interstitial hydrogen near the interface between Si2N2O and Si(001), 1.3 Å on the Si side of interface 2, coordinated by 2 Si at charge +1 and by 1 Si at charge -1 / hybrid DFT (HSE06) (remark: one site in one model; this method missed its lab check; includes rebonding) / mass-weighted displacement ΔQ between the charge states (+1/-1): 6.1 amu^½ Å
zinc-blende gallium phosphide (F-43m), scandium at the gallium position, charge 0, atom: P with 3 Ga at 2.35 Å and 1 Sc at 2.51 Å, 2.5 Å from the defect / r2SCAN ΔSCF (remark: such values missed their lab check, which had only other elements; one k-point can split like atoms by about 0.3 eV) / core-level P 2p binding-energy shift (relative to the perfect crystal): -0.41 eV / initial-state part of the P 2p shift (relative to the perfect crystal): -0.49 eV / final-state (screening) part of the P 2p shift (relative to the perfect crystal): 0.08 eV
a-Ta3N5, reaction Ta-N + HCl → Ta-Cl + H-N of one molecule with one Ta-N bond, attack at the Ta of one TaN5 unit, on a typical 2.04 Å bond whose leaving N is shared by 4 Ta at 97°, 98° and 140° to it / PBE0-D3(BJ) on r2SCAN+rVV10 geometries (remark: a learned potential made the glass; the molecule splits at another bond first; the attacked bond doesn't fully break) / calculated gap of the cell at Γ (in the product): 2.94 eV
free-standing (001) slab of polar orthorhombic (Pca21) Hf0.5Zr0.5O2 with 6 cation layers, [001] polar axis, layer-by-layer Hf/Zr ordering, H2O adsorption on both faces (3 per face per 26 Å²), faces assigned by as-cut polarity / r2SCAN on r2SCAN+rVV10 geometries (remark: not checked against measurements; the film left that phase as it relaxed, and what it became depends on the search) / excess energy per surface area (mean of both faces, relative to the crystal and free H2O at 0 K): -0.532 J/m² / energy relative to the bulk monoclinic (P21/c) phase and free H2O at 0 K: -91.0 meV per cation
α-cristobalite SiO2(101) surface with 4.9 single silanol groups per nm², band of the Ru-C stretch of CH bonded to two C and Ru (mixed with the skeletal bend at CH bonded to two C and Ru; one mode per cell) at the reacting site after the step Ru(chd)(CO)3 → Ru(chd)(CO)2* + CO (chd = 1,3-cyclohexadiene), cell area 1.6 nm² / rev-vdW-DF2 (remark: the product may have lower forms) / mean length of the stretching bonds: 2.133 Å
a (001) superlattice of perovskite CaTiO3 and CaZrO3, 1 and 1 cation planes in turn, stress-free, space group P21, pseudocubic axes a ≤ b / DFT (LDA) (remark: the same calculation in PBEsol on the r2SCAN+rVV10 structure missed its lab check) / optical permittivity along a: 5.27 / optical permittivity along b: 5.32 / optical permittivity along c: 5.35
monoclinic zirconia, cobalt at the zirconium position, charge -2, spin 3/2, about C1 symmetry, nucleus: Co with 6 O at 2.06 to 2.32 Å, part of the defect and with the most spin / r2SCAN on HSE06 geometries (remark: not checked against measurements) / quadrupole coupling eQVzz/h of ⁵⁹Co: 58.9 MHz
prereaction complex for the ligand exchange WO(CH3)3Cl(g) + Al(CH3)3(g) → WO(CH3)4(g) + Al(CH3)2Cl(g), spin singlet / PW6B95-D3(BJ)//ωB97X-D3(BJ) (remark: not checked against measurements) / enthalpy at 298 K relative to the separated reactants: -64.7 kJ/mol
Ni(CH2CHCH2)2 adsorbed on a silicon-terminated NiSi2(111) slab precovered with 15.6 nickel atoms per nm², surface cell area 1.15 nm² / rev-vdW-DF2 (remark: an adsorbed state may be short-lived) / C-H bond length within the adsorbate: 1.14 Å
gaseous Ga(vinyl)3, name: trivinylgallium / binary-encounter-Bethe (BEB) theory on Hartree-Fock orbitals with an ωB97M-V threshold (remark: not checked against measurements) / electron-impact ionization rate coefficient (Maxwellian electrons, kT = 2 eV): 6.3e-16 m³/s
Ge(111), with one H on each top Ge atom, etch step (*Ge)GeH(OH)2 + HCl(g) → *GeH + GeHCl(OH)2(g) (HCl breaking the last Ge-Ge back bond), 1.25 nm² cell / HSE06-D3(BJ)//r2SCAN+rVV10 (remark: its k-points omit Γ, so the gap may be too wide) / calculated gap of the thin slab with its surface states (before the step): 1.82 eV / highest occupied level of the slab (before the step, relative to vacuum): -4.92 eV / lowest unoccupied level of the slab (before the step, relative to vacuum): -3.10 eV / calculated gap of the thin slab with its surface states (at the transition state): 1.82 eV / calculated gap of the thin slab with its surface states (after the step, with any gaseous product gone): 1.82 eV / highest occupied level of the slab (after the step, with any gaseous product gone, relative to vacuum): -4.87 eV
Ga3AlP4 (P-43m), molybdenum at the aluminum position, ordered alloy / hybrid DFT (HSE06) / distance from the Mo atom to its nearest neighbour, P (charge +1): 2.37 Å / displacement of the Mo atom from the lattice site (charge +1): 0.01 Å / distance from the Mo atom to its nearest neighbour, P (charge -1): 2.34 Å / displacement of the Mo atom from the lattice site (charge -1): 0.01 Å
polar o-HfO2 co-doped on the cation sublattice with Sc (12.5%) and Mo (6.25%), cell and ions relaxed to zero stress, single Hf26Sc4Mo2O64 SQS cell / r2SCAN+rVV10 / effective coordination number of O: 3.3 / mean bond length of O: 2.105 Å
adsorbate-free Mo(110), surface Mo atom (bonded to 10 Mo, and to Ti and Br of the adsorbate; 0.1 Å below the adsorbate-free surface's top heavy atom; one of 2 alike) beside intact adsorbed TiBr4, adsorbate coverage of 0.89 per nm² / r2SCAN on r2SCAN+rVV10 geometries (remark: partly dissociated, with a bond stretched by over 18%; at best metastable, as a reacted form is lower) / Bader charge of Mo (ground state): -0.04 e / Bader charge of Mo (with the core hole, counting its charge): -0.48 e
MoP (molybdenum phosphide) (P-6m2), cadmium at the molybdenum position, Δμi ≤ 0 and vacancy E_f ≥ 0 as the only bounds on the rich limits, no limits from other compounds / optB86b-vdW on r2SCAN geometries (remark: not checked against measurements) / solution energy (Mo-rich, Cd from bulk Cd): 3.67 eV / solution energy (P-rich, Cd from bulk Cd): 2.30 eV
4H-silicon carbide (P63mc), nitrogen at the carbon position next to a missing silicon atom, at the h site of C and the k site of Si, spin moment 1 μB in charge state 0 and 2 μB in charge state -1 / DD-r2SCAN (remark: may be a broken-symmetry spin state) / transition level above valence band (0/-1): 1.66 eV / transition level below conduction band (0/-1): 1.84 eV
gas-phase dissociative electron attachment e⁻ + NbCl5(OMe2) → NbCl4(OMe2)⁻ + Cl / B2GP-PLYP-D3(BJ)//ωB97X-D3(BJ) (remark: not checked against measurements) / thermochemical threshold energy at 0 K: 0.88 eV
Co_5 on TiN(111):NH, with NH in all sites of the next N layer, best structure from the search, no reaction with the substrate / r2SCAN+rVV10 (remark: this method missed its lab check; the intact adatom is only metastable; rests on an intact structure that is metastable against reacting with the surface; an idealized termination) / binding energy per atom against isolated adatoms (positive if bound): 0.00 eV / energy to detach one atom as an isolated adatom: -0.80 eV
hexagonal gallium nitride, iron at the gallium position next to lithium at the gallium position, charge 0, spin 5/2, about C1 symmetry, nucleus: Ga with 4 N at 1.94 to 1.95 Å, 3.21 Å from the atom with the most spin / DD-PBE0 on HSE06 geometries (remark: the ground state is unsure; may be spin-contaminated; the isotropic part lacks core polarization) / isotropic ⁶⁹Ga hyperfine coupling a: 18.3 MHz / axial ⁶⁹Ga hyperfine coupling b (A∥ = a + 2b): 1.85 MHz
gas-phase protolysis of the hafnium complex Hf(N(CH3)2)4 by CH3OH to give Hf(N(CH3)2)3(CH3O) + HN(CH3)2 / ωB97X-D3(BJ) / reaction entropy at 298 K and 1 bar: 15.0 J/(mol K) / zero-point contribution to the reaction enthalpy: 3.7 kJ/mol
tantalum at a Σ3 (112)[1-10] symmetrical tilt grain boundary in face-centered cubic rhodium, occupying Rh lattice sites, 5.65 solutes per nm² / LAK + Landauer transport (remark: the same calculation in r2SCAN missed its lab check on pure metals' clean boundaries; the solute hardly binds there; the solute's site lies off the boundary plane; may not be converged) / specific resistance added to the clean boundary's: 0.318 fΩ m² / specific resistance: 0.665 fΩ m² / mean electron reflection probability: 60.8 % / Landauer conductance per area: 0.9142 ×10¹⁵ S/m²
cubic yttrium oxide (Ia-3), iron at the yttrium position, charge 0, spin 5/2, on the Y site with 6 O at a mean 2.28 Å, about S6 symmetry, nucleus: Y with 6 O at 2.24 to 2.34 Å, 3.97 Å from the atom with the most spin, mean of 6 alike / DD-PBE0 on HSE06 geometries / net spin on the atom (in its Voronoi cell): 0.003 electrons
ZrN (zirconium nitride) (Fm-3m), indium at the zirconium position / DFT (r2SCAN) / Bader charge of In: 1.64 e / magnetic moment of In: 0 μB / shortest In-N distance: 2.29 Å
w-aluminum nitride, gallium at the aluminum position next to sulfur at the nitrogen position, lowest-energy configuration for each charge state / DFT (r2SCAN) (remark: not checked against measurements) / relaxation volume (charge +1, Fermi level at the valence band top): 14.0 Å³ / relaxation volume (charge +1, Fermi level at the conduction band bottom): 20.8 Å³ / slope of the formation energy with tensile biaxial strain in the (001) plane (charge +1, Fermi level at the valence band top): -168 meV/% / slope of the formation energy with tensile strain under uniaxial stress along [100] (charge +1, Fermi level at the valence band top, minimum over orientations): -64 meV/% / slope of the formation energy with tensile strain under uniaxial stress along [100] (charge +1, Fermi level at the valence band top, maximum over orientations): -58 meV/%
bare Au(111) substrate, ordered monolayer of the alcohol C18H38O (R-OH → RO* + ½ H2, R = octadecyl), molecules packed at 5.49 per nm², 2 to a cell / r2SCAN+rVV10 on rev-vdW-DF2 geometries (remark: this kind of calculation missed its lab check; such changes were mostly too negative; without the herringbone reconstruction) / change in work function on coating: -0.58 eV
ferroelectric orthorhombic hafnium oxide, lanthanum at the hafnium position next to yttrium at the hafnium position, charge -1, spin 1/2, about C1 symmetry, nucleus: Hf with 7 O at 2.04 to 2.23 Å, 3.02 Å from the atom with the most spin / hybrid DFT (HSE06) (remark: this charge is never the stable one; the electron may be partly the host's own) / net spin on the atom (in its Voronoi cell): -0.006 electrons / net d spin on the atom (in its PAW sphere): -0.005 electrons
Ni (nickel) (Fm-3m), under (111)[-1-12] shear, all other stress components relaxed / DFT-PBEsol (remark: this method missed its lab check; in PBEsol an instability sets in before the peak) / ideal shear strength (first peak of the true stress): 18.1 GPa / ratio of the ideal strength to the shear modulus: 0.216
hexagonal lanthanum oxide, strontium at the lanthanum position next to yttrium at the lanthanum position, charge 0, spin 1/2, about C1 symmetry, nucleus: Sr with 7 O at 2.42 to 2.88 Å, part of the defect, 2.72 Å from the atom with the most spin / r2SCAN on HSE06 geometries (remark: a lower, rearranged state exists; the isotropic part lacks core polarization) / isotropic ⁸⁷Sr hyperfine coupling a: 7.31 MHz / axial ⁸⁷Sr hyperfine coupling b (A∥ = a + 2b): 0.35 MHz
reaction Ru(Me-amd)2(CO)2* → Ru(CH3NC(CH3)NCH2)(Me-amd)(CO)2* + H* on Al-terminated RuAl(100) precovered with 22.3 Ru per nm², 1.61 nm² cell, Me-amd: N,N'-dimethylacetamidinate / harmonic transition-state theory on RPBE//rev-vdW-DF2 (remark: the search may have missed a lower arrangement of the layer; may be too fast, as any rise to the separated fragments isn't counted) / log10 of the reaction probability per collision from the gas (300 °C): 0.0
Me-amd adsorbates on Ni2Al3(10-11) with Al termination, 1.93 nm² cell, Me-amd: N,N'-dimethylacetamidinate / rev-vdW-DF2 (remark: not checked against measurements) / mean formation energy per adsorbate (0.5 per nm², against CH4(g), NH3(g) and H2(g)): 1.83 eV / mean formation energy per adsorbate (1.0 per nm², against CH4(g), NH3(g) and H2(g)): 1.85 eV / mean formation energy per adsorbate (1.6 per nm², against CH4(g), NH3(g) and H2(g)): 1.87 eV / mean formation energy per adsorbate (2.1 per nm², against CH4(g), NH3(g) and H2(g)): 1.88 eV / mean formation energy per adsorbate (2.6 per nm², against CH4(g), NH3(g) and H2(g)): 1.98 eV / mean formation energy per adsorbate (3.1 per nm², against CH4(g), NH3(g) and H2(g)): 2.08 eV
Al-doped wurtzite Zn0.67Mg0.33O with Al on 8.33% of cation sites and charge-compensating vacancies on 4.17% of cation sites, zero pressure, single Zn26Mg16Al4O48 SQS realization, lowest switching path found with all atoms free to move independently, 48 f.u. / DFT (r2SCAN) (remark: not checked against measurements) / switching barrier: 20.3 meV per formula unit
free-standing TiO2 in the rutile structure (P42/mnm, (100) slab, thickness = 6 cation layers), 2×2 surface unit cell, area 54 Å², HF adsorbed on both sides, 5 on each / r2SCAN+rVV10 (remark: not checked against measurements; some molecules are loosely bound and turn easily; sensitive to the arrangement of H) / magnitude of the difference between its faces' vacuum levels: 0.01 eV / change in ionisation energy from the bare film (from the bulk band edge, mean of both faces): -0.51 eV